DFT results

| formula | symmetry | case | method | result |
|---|---|---|---|---|
| Al6 Au2 Si1 | #189 | wavelength: 633, thickness: 10 | GGA-PBEsol | minimum principal-axis plasma energy ħω_p,min 5.87 eV; reflectance R at λ = 633 nm 79 %; plasmonic figure of merit −ε′/ε″ at 633 nm 0.94; perceptual lightness L* 90; CIELAB red–green component 3; CIE 1976 colour parameter b* -2 |
| Ge2 Pb1 S3 | #36 | - | vdW-DF3-opt2, at 0 K, by one route | P<sub>sp</sub> 61.1 μC cm⁻² |